Calculated properties

crystal  case  theory  Ge-Br distance (forming bond) [Å]  Ge-Br Mayer bond order (forming bond)
transition state for gas-phase ligand exchange between SiBr4 and GeH4 to give SiHBr3 and GeH3Br  reaction path with spin multiplicity 1  ωB97X-D3(BJ)  2.63  0.48